Simulation summary

crystal	space group	theory	remark	result
chromium nickel silicide CrNiSi	Pnma, #62	GGA-PBE	-	net magnetic moment 0.00 μB per atom
MgHfO3 (magnesium hafnate)	I4/mcm, #140	GGA-PBE	doubtful	formation energy -2.89 eV per atom